| compound | space group | case | method | calculated HOMO-LUMO energy gap ΔE_HL [eV] |
|---|---|---|---|---|
| indium gallium antimonide InGa7Sb8 | Cm, #8 | point defect As_Sb (site 8 of 8), 1-in-24 replacement | r2SCAN | 0.000 |
| W3MoS2Se6 | P-6m2 | N substituting for S, 1 in 6 | rVV10 | 0.000 |